## Ti$_{2}$MoS$_{5}$Se (Cm, monoclinic)
rVV10 results
bulk modulus: 50 GPa

## GaBP$_{2}$ (P$\bar{4}$m2, tetragonal)
PET-OMAD-S (machine-learned potential) results
bulk modulus: 115 GPa

## HfTi2Fe3Al6 (Imm2)
PET-OMat-S (machine-learned potential) results
bulk modulus: 145 GPa

## Hf$_{3}$ZrCN$_{3}$ (P3m1, trigonal)
PET-OMat-S (machine-learned potential) results
bulk modulus: 233 GPa

## KRbAl$_{2}$Si$_{2}$ (P4mm, tetragonal)
MACE-MPA-0 (machine-learned potential) results
bulk modulus: 17 GPa

## RbNaGa$_{2}$Si$_{2}$ (P4mm, tetragonal)
PET-OMat-S (machine-learned potential) results
bulk modulus: 15 GPa

## Ti$_{5}$CN$_{4}$ (P$\bar{6}$m2, hexagonal)
PBEsol results
bulk modulus: 264 GPa

## Pt3Pd2 (P-3m1)
PBEsol results
bulk modulus: 255 GPa